Calculated properties

rev-vdW-DF2//r2SCAN+rVV10 gives the reaction HCl(g) → HCl(surface, split or whole) on initially bare Si(100), with buckled dimers (p(2×2)), after adsorbing 1.7 HCl per nm² (1.18 nm² cell) (remark: r2SCAN+rVV10 missed its lab check on metals) a mean reaction energy (from zero up to this coverage) of -2.69 eV and a mean reaction energy (from 0.8 per nm² up to this coverage) of -2.73 eV.
rev-vdW-DF2//r2SCAN+rVV10 gives the reaction Br(g) → Br(surface) on Br adsorbed on clean Al(111), coverage 14.5 nm⁻² (0.83 nm² surface cell) (remark: r2SCAN+rVV10 missed its lab check; a rebuilt layer, which a real surface needn't reach) a mean reaction energy (from zero up to this coverage) of -2.94 eV.
RPBE//r2SCAN+rVV10 gives the reaction H2O(g) → O(surface) + H2(g) on O adsorbed on clean Pt(111), coverage 22.5 nm⁻² (0.80 nm² surface cell) (remark: r2SCAN+rVV10 missed its lab check; a rebuilt layer, which a real surface needn't reach; r2SCAN+rVV10's magnetism here may be an artefact) a mean reaction energy (from zero up to this coverage) of 1.91 eV.
HSE06//r2SCAN+rVV10 predicts that the reaction S(surface) + HF(g) + 1/2 H2(g) → F(surface) + H2S(g) on ML-MoS2 with a substitutional F density of 2.9 nm⁻² on S sites (1.40 nm² surface cell) (remark: not checked against measurements) has a mean reaction energy (from zero up to this coverage) of 2.13 eV and a mean reaction energy (from 1.4 per nm² up to this coverage) of 2.05 eV.
RPBE//r2SCAN+rVV10 gives the reaction O(g) → O(surface) on initially bare W(110), after adsorbing 1.2 O per nm² (0.85 nm² cell) (remark: r2SCAN+rVV10 missed its lab check) a mean reaction energy (from zero up to this coverage) of -6.71 eV.
RPBE//r2SCAN+rVV10 predicts that the reaction 1/2 H2(g) → H(surface) on initially bare Ni(100), after adsorbing 8.3 H per nm² (0.96 nm² cell) (remark: r2SCAN+rVV10 missed its lab check; its electronic state is in doubt) has a mean reaction energy (from zero up to this coverage) of -0.37 eV and a mean reaction energy (from 4.2 per nm² up to this coverage) of -0.30 eV.
rev-vdW-DF2//r2SCAN+rVV10 predicts that the reaction HF(g) → HF(surface, split or whole) on rearranged form of amorphous Si3N4 with NH2 and NH, after adsorbing 1.7 HF per nm² (1.16 nm² cell) (remark: not checked against measurements; a rebuilt layer, which a real surface needn't reach; its edge-sharing tetrahedra may be unusually reactive; one patch of a glass that a learned potential made) has a mean reaction energy (from zero up to this coverage) of -2.58 eV and a mean reaction energy (from 0.9 per nm² up to this coverage) of -2.45 eV.
r2SCAN+rVV10 predicts that the reaction OH(surface) + HBr(g) → Br(surface) + H2O(g) on amorphous HfO2 after Br-for-OH substitution at 3.3 nm⁻², from an initial OH coverage of 6.7 nm⁻² (1.20 nm² surface cell) (remark: not checked against measurements; a rebuilt layer, which a real surface needn't reach; one patch of a glass that a learned potential made) has a mean reaction energy (from zero up to this coverage) of -0.47 eV and a mean reaction energy (from 1.7 per nm² up to this coverage) of -0.33 eV.
RPBE//r2SCAN+rVV10 predicts that the reaction H(g) → H(surface) on H adsorbed on clean Cu(111), coverage 6.1 nm⁻² (0.66 nm² surface cell) (remark: r2SCAN+rVV10 missed its lab check) has a mean reaction energy (from zero up to this coverage) of -2.37 eV.
r2SCAN+rVV10 gives the reaction O(g) → O(surface) on initially bare TiN(100), after adsorbing 22.4 O per nm² (0.71 nm² cell) (remark: not checked against measurements; a rebuilt layer, which a real surface needn't reach; the slab may be too thin) a mean reaction energy (from zero up to this coverage) of -5.85 eV.
r2SCAN+rVV10 gives the reaction O(surface) + 2 HF(g) → 2 F(surface) + H2O(g) on initially pristine α-Al2O3(0001) after substitution of 2 F for each of 0.7 O atoms per nm² (1.37 nm² surface cell) (remark: not checked against measurements) a mean reaction energy (from zero up to this coverage) of -2.63 eV.
r2SCAN+rVV10 gives the reaction O(surface) + F2(g) → 2 F(surface) + 1/2 O2(g) on fluorinated wz-ZnO(0001) (initially 5.6 μ-F/nm²) with 0.9 O/nm² replaced at 2 F per O (1.08 nm² surface cell) (remark: not checked against measurements; a rebuilt layer, which a real surface needn't reach; the polar slab has an unscreened field) a mean reaction energy (from zero up to this coverage) of -5.10 eV.